GaRhSe₃ (space group #11), freestanding sheet, 1 layer | HSE06+D3 | average nearest-neighbor distance 2.413 Å | z_max − z_min of the atomic positions 6.886 Å | a 3.738 Å | lattice parameter b 6.290 Å
NbRuNiAl (space group F-43m), (110) surface, 4.3 Å film | r²SCAN | average nearest-neighbor distance 2.464 Å | slab thickness between the outermost nuclei 2.177 Å | separation of the closest pair of atoms 2.415 Å
TaMo2C (space group P63/mmc), (11-20) surface, 4.5 Å film | r²SCAN | average nearest-neighbor distance 2.192 Å | slab thickness between the outermost nuclei 3.197 Å | separation of the closest pair of atoms 2.017 Å
Ba2MgBi2 (space group Cmc21), (110) surface, 14.4 Å film | HSE | average nearest-neighbor distance 3.118 Å | slab thickness between the outermost nuclei 14.02 Å | separation of the closest pair of atoms 2.867 Å